Formula; Space group; System; Method; Remark; Specific surface energy [J/m²]; measured
ErY2CuO6; P1, no. 1; (1-10) slab; r2SCAN; -; 0.98; -
ScNiP; Pnma, no. 62; (210) slab, treated as non-magnetic; r2SCAN; -; 1.40; -
SnSi9; P2_1, no. 4; (102) slab; r2SCAN; -; 1.20; -
LiTa4Os5; C2/m; (100) surface; r2SCAN; -; 2.81; -
Ba3Ge2S2; P2/c, no. 13; (100) slab; r2SCAN; may be polar; 0.48; -
τ-Ni20Al3B6; -; (331) slab, treated as non-magnetic; r2SCAN; -; 2.60; -
WMoO6; P3, no. 143; (11-20) slab; r2SCAN; -; 0.70; -
In; I4/mmm; (103) surface; r2SCAN; -; 0.38; In (I4/mmm): mean surface energy 0.6 J/m²
CoNi2CuGa6; P3m1, no. 156; (11-20) slab, treated as non-magnetic; r2SCAN; -; 1.34; -
Nb3Si2Se4S2F6; P3, no. 143; (0001) slab; r2SCAN+rVV10; -; 0.09; -
LaWN3; Pca21; (110) surface; r2SCAN; perhaps lowered by a distortion; 1.35; -
Ga32As7P24N; P-43m, no. 215; (110) slab; r2SCAN; -; 0.85; -
(CO2)(SO2F2); Cmm2, no. 35; (100) slab; r2SCAN+rVV10; -; 0.12; -
fluorite-type MgF2; Fm-3m; (111) surface; r2SCAN; -; 0.46; -
Zn4GeTe5; I-4, no. 82; (121) slab; r2SCAN+rVV10; -; 0.40; -
Tb5Ag2Sb; Pna2_1, no. 33; (211) slab; r2SCAN+rVV10; -; 1.27; -
CuHg2Cd8MoTe8Se4; Cm, no. 8; (130) slab; r2SCAN+rVV10; -; 0.33; -
Ag4CdAl3; P3m1, no. 156; (01-11) slab; PBEsol; -; 0.95; -
Sr3SiO5; P4/ncc; (101) surface; r2SCAN+rVV10; -; 1.21; -
Ba3Sr9Bi4I4Br8; P4/mmm; (100) surface; r2SCAN; -; 0.26; -
NaPd3Ge2; Imma, no. 74; (010) slab; r2SCAN; -; 1.04; -
Ta3Al3C; Fd-3m, no. 227; (110) slab; r2SCAN; -; 2.26; -
Ta2CS; P63/mmc; (0001) surface; r2SCAN; -; 0.70; -
NbSiAs; P4/nmm; (001) surface; PBEsol; -; 1.15; -
Be3ReO2(OH)N2; Pm, no. 6; (001) slab; r2SCAN+rVV10; -; 0.82; -
Zr4W3Mo3Re2; R-3m, no. 166; (11-20) slab; r2SCAN; -; 3.03; -
Ge3SiO8; C2/m, no. 12; (001) slab; r2SCAN; -; 1.21; -
Ba2CaB2N4; C2/m, no. 12; (010) slab; r2SCAN+rVV10; -; 1.06; -
Rb2BaSc9Hf6N18; P-31m, no. 162; (0001) slab; r2SCAN; -; 0.24; -
Ir3AlSi3; P4_1, no. 76; (110) slab; PBEsol; -; 2.25; -
Ba3Pt7Ag8; P-62m, no. 189; (11-21) slab; r2SCAN; -; 1.13; -
AuHg2; P6_3/mmc, no. 194; (10-13) slab; r2SCAN+rVV10; perhaps lowered by a distortion; 0.46; -